Calculated properties

Ti replacing Si at the N-terminated TiN(111)/C54 TiSi<sub>2</sub>(001) coincidence interface, a single antisite atom per 1.38 nm², 7:19 in-plane cell ratio, misoriented by 4.2°, TiN strained -3.1%/-3.6%, shortest axis taken as a and longest as c | RPBE (remark: not checked against measurements; an idealized interface, with no sites tried inside the TiN) | solute segregation energy to the energetically preferred site from a substitutional site in bulk TiSi<sub>2</sub> (negative if bound): -3.31 eV
substitutional Al on the Si site at the coherent C54 TiSi<sub>2</sub>(001)/O-terminated α-quartz SiO<sub>2</sub>(0001) interface, one solute in every 0.59 nm², 1:1 surface cells coincident, 0.1° twist, SiO<sub>2</sub> lattice strained by -2.9% and -3.4%, axes ordered from a (shortest) to c (longest) | RPBE (remark: not checked against measurements; an idealized interface, with no sites tried inside the SiO2; the solute relaxes over 1 Å off that site) | solute segregation energy to the energetically preferred site from a substitutional site in bulk TiSi<sub>2</sub> (negative if bound): -1.41 eV
Co substituting for Ti at the (131) twin boundary in C54 TiSi2, substituting on the most compressed Ti site, one solute atom per 0.73 nm², with a the shortest axis and c the longest | r2SCAN meta-GGA (remark: not checked against measurements) | E<sub>seg</sub> relative to a substitutional site in bulk TiSi<sub>2</sub> (negative if bound): 0.22 eV
C54 TiSi<sub>2</sub>(001)/TaN(0001) (WC type, Ta-terminated) coincidence interface with Al at a substitutional Si site, one solute in every 1.38 nm², 7:19 surface cells coincident, 4.2° twist, TaN lattice strained by -1.2% and -1.8%, axes ordered from a (shortest) to c (longest) | RPBE (remark: not checked against measurements; an idealized interface, with no sites tried inside the TaN) | solute segregation energy to the energetically preferred site from a substitutional site in bulk TiSi<sub>2</sub> (negative if bound): -0.25 eV
Al-for-Si substitutional defect at the coincidence heterointerface between C54 TiSi<sub>2</sub>(001) and N-terminated wurtzite AlN(000-1), one solute in every 0.79 nm², 4:9 surface cells coincident, 0.1° twist, AlN lattice strained by 2.5% and 1.9%, axes ordered from a (shortest) to c (longest) | RPBE (remark: not checked against measurements; an idealized interface, with no sites tried inside the AlN) | solute segregation energy to the energetically preferred site from a substitutional site in bulk TiSi<sub>2</sub> (negative if bound): -0.81 eV